DFT results

| Formula | Case | Theory | Remark | Ge 3d5/2 BE (vs. E_vac of the adsorbate-free surface, one-point calibration to experiment) [eV] | Ge 3d5/2 binding energy shift relative to the substrate peak [eV] | Ge 3d5/2 XPS shift due to initial-state effects, measured from the substrate's own peak [eV] | Relaxation contribution to the Ge 3d5/2 chemical shift with respect to the substrate peak [eV] |
|---|---|---|---|---|---|---|---|
| bare Ge(100), with buckled dimers (p(2×2)) | surface Ge atom (bonded to 3 Ge, and to Cl of the adsorbate; 0.5 Å below the adsorbate-free surface's top heavy atom) beside reacted SiH3Cl (split into SiH3 (on Ge) and Cl (on Ge)), coverage 0.78 per nm² | r2SCAN ΔSCF on r2SCAN+rVV10 geometries | its lab check passed, but had no case like this; a 3p hole stands in for the 3d one; other products may be lower | 34.25 | 0.45 | 0.24 | 0.21 |